Calculated properties

Q: What does DFT (r2SCAN) give for Pt4MnSc [F-43m, #216]?
A: The calculated bandgap energy is 0.0 eV.

Q: What does DFT (r2SCAN) give for MgZn2O3 [P3m1] (+1.2% uniaxial strain along [11-20])?
A: The average lateral strain is -0.448 %.

Q: What does r2SCAN+SOC give for ZnBaSb2 [P4/nmm, #129]?
A: The DOS within ~0.2 eV of EF is 0.151 states/eV per atom.

Q: What does rVV10 give for GeBi2Sb2S7 [P-3m1, #164]?
A: The G_VRH is 24.49 GPa, the Hill Young's modulus EH is 61.19 GPa, the c11 is 96.04 GPa, the c12 is 28.60 GPa and the c13 is 23.44 GPa.